DFT results

MoNiSi (space group F-43m), (110) surface plane, 9.8 Å thick | BLYP | density of states N(E) averaged over approximately EF ± 0.2 eV 1.223 states/eV per atom | electron spin polarization in an energy window around EF 28.87 % | maximum local spin moment 0.718 μB
SnGe2SiO8 (space group P-1) | DFT (PBE) (remark: doubtful: it includes the strain energy of another functional's geometry) | formation energy -1.78 eV atom⁻¹
LiHS (space group Pmc21), neutral Li self-interstitial (Li(i)), 24-atom supercell | DFT (r2SCAN) | maximum host-atom displacement 0.754 Å
Si4CGe3 (space group R3m) | revTPSS | density of states N(E) averaged over approximately EF ± 0.4 eV 0.074 states/eV per atom
AuO2, (001) film, about 7 Å thick | revPBE | density of states N(E) averaged over approximately EF ± 0.2 eV 1.277 states/eV per atom
Ga2Cu, thin (110)-oriented layer, approximately 10 Å thick, with Pt on the outermost Ga sites | SCAN | work function 5.05 eV
IrPtGe2 (space group Pmn21), (100) surface plane, 5.5 Å thick | DFT (LDA) | mean nearest-neighbour (NN) spacing 2.425 Å | geometric slab thickness excluding atomic radii 3.646 Å | shortest interatomic distance d_min 2.401 Å
ZrSiC2 (space group P3m1) | DFT (PBE) | unit cell dimension a 3.325 Å | length of lattice vector c 16.87 Å
chalcopyrite CdGeP2 (space group I-42d), (110) surface, 8.1 Å film | PET-OMat-S (machine-learned potential) | surface energy σ 0.59 J/m^2
Sn3Si5 (space group Amm2), neutral Sn vacancy defect (Vac(Sn)) (next to 3 Si and 1 Sn), Si-rich environment, 32 atoms per supercell | DFT (PBEsol) | ΔEf 2.08 eV
BN, 2D sheet | DFT (PBE) | IP 5.82 eV
AlGa2P3 (space group Cmc21), (100) surface, 17.5 Å film | DFT (PBE) | surface energy σ 0.64 J/m^2
VGe3 (space group Pm-3n), neutral H interstitial defect (H(i)), Ge-rich environment, 32 atoms per supercell | DFT (PBE) (remark: doubtful: it includes the strain energy of another functional's geometry) | ΔEf 0.90 eV
Zn4SSeTe2 (space group Amm2), substitutional Cu on the Zn site (Cu(Zn)) (next to 2 Se and 2 Te), 25% Cu substitution | DFT (PBE) | unit cell dimension a 4.109 Å | b-axis lattice constant 8.015 Å | length of lattice vector c 11.98 Å | average bond length at the dopant site (4 nearest neighbors) 2.485 Å | ΔV_atom/V_atom -3.614 %
hexagonal ZnTe (space group P63mc), (10-10) surface plane, 3.7 Å thick | DFT (PBEsol) | IP 5.38 eV [expt.: ZnTe (phase not stated): ionisation energy = 5.76 eV (photothreshold)]
stannite Cu2CdSnS4 | PBE0 | calculated energy gap between occupied and unoccupied states 1.715 eV
Ga2AlSb3 (space group P3m1), (11-20) surface, 8.8 Å film | DFT (PBE) | conduction band minimum below the vacuum level 3.95 eV
WMoN2 (space group Pmm2), (100) surface, 4.3 Å film | DFT (PBEsol) | work function 4.34 eV
TiPdSi2 (space group P21/m) | WC | formation energy -0.54 eV atom⁻¹
MoRuSi (space group F-43m), (110) surface plane, 6.1 Å thick | DFT (PBEsol) | density of states N(E) averaged over approximately EF ± 0.2 eV 0.946 states/eV per atom
Pb3SnI8 (space group P2/m) | PBE+D3(BJ) | average interlayer spacing 7.053 Å
Ta2NbN3 (space group R32), neutral Ta vacancy, 24-atom cell | DFT (LDA) (remark: doubtful) | total magnetization of the cell 0.229 μB | maximum local spin moment 0.015 μB
Ti3MoAl2N2 (space group P3m1), O substituting for N (next to 6 Ti), 1 in 8 | DFT (PBE) | density of states N(E) averaged over approximately EF ± 0.4 eV 0.524 states/eV per atom
Bi4S3Te3, As substituting for S (3-fold site) in a sheet, 1 in 6 | DFT (PBE) | unit cell dimension a 4.206 Å | b-axis lattice constant 7.299 Å | out-of-plane distance between the outermost atoms 7.874 Å | average bond length at the dopant site (3 nearest neighbors) 2.835 Å | per-atom area change ΔA/A0 -0.040 %